Calculated properties

With RPBE ΔSCF on r²SCAN+rVV10 geometries, we obtain for a C atom (in C5HF6O2; bonded to 3 F and C; one of 2 alike) of reacted hexafluoroacetylacetone (enol) (split into C5HF6O2 (on Mo) and H (on O)) on Mo(110)-(2×1) with 0.5 ML of O in threefold hollow sites (surface concentration Γ = 0.89 nm⁻²) (remark: not checked against measurements; other products may be lower) a core-level C 1s binding-energy shift (relative to C bonded to 3 F and C in gaseous Hhfac, a mean over 2 such atoms, after adding the adsorbate-free surface's work function) of -2.64 eV. Calculations on a C atom (in a molecule with no bond to the surface; bonded to 3 H and N; one of 4 alike) of intact adsorbed Hf(NEtMe)4 on amorphous SiO2 with 4.1 Si-CH3 groups/nm² (surface concentration Γ = 0.69 nm⁻²) with r²SCAN ΔSCF on r²SCAN+rVV10 geometries (remark: not checked against measurements; one small patch, and a learned potential made the glass) yield a C 1s CLS referenced to C bonded to 3 H and N in free Hf(NMeEt)4, average of 4 like atoms of -0.69 eV, an initial-state component of the C 1s core-level shift (CLS) with respect to C bonded to 3 H and N in the free Hf(NEtMe)4 molecule, averaged over the 4 such atoms of -0.27 eV and a ΔE_FS for C 1s relative to C bonded to 3 H and N in gaseous Hf(NEtMe)4, mean of 4 such atoms of -0.42 eV. Calculations on a C atom (bonded to 1 C at 1.46 Å and 3 Si at 1.89 to 1.91 Å; bonded to the added C; 0.3 Å into the 4H-SiC from the interface) at interstitial C (charge -1; spin moment 1 μB; 1.1 Å into the amorphous SiO2 from the interface) in a stack of SiO2/4H-SiC(1-100) with r²SCAN ΔSCF on HSE06 geometries (remark: atoms' shifts narrowly missed their lab check; one small model of the interface; the mean of any spin-split line; includes a wider rearrangement of the stack; atoms move off their sites) yield a C 1s core-level shift (CLS) referenced to the same atom in the defect-free cell of -1.17 eV. Calculations on a C atom (in C4H10Al; bonded to 2 H, C and Al) of reacted AlEt3 (split into C4H10Al (on Hf and O) and C2H5 (on Hf)) on bare m-HfO2(001) surface (surface concentration Γ = 0.95 nm⁻²) with PBEsol ΔSCF on r²SCAN+rVV10 geometries (remark: not checked against measurements; the surface is metastable, as it has a lower form; other products may be lower) yield a XPS chemical shift of C 1s with respect to C bound to 2 H, C and Al in gaseous triethylaluminium of -0.51 eV.